Computed values

* Al3CuNi2 (space group P-3m1): DFT (r2SCAN) single-crystal elastic constant C33 333.3 GPa, single-crystal elastic constant C44 72.22 GPa, Poisson's ratio from the Hill-averaged bulk and shear moduli 0.285, vL (polycrystal) 6.758 km s⁻¹, transverse elastic wave velocity in the polycrystal 3.703 km s⁻¹, Debye temperature from elastic constants 535.9 K
* RuNiSrGe2 (space group I-4m2): DFT (LDA) calculated band-gap energy 0.00 eV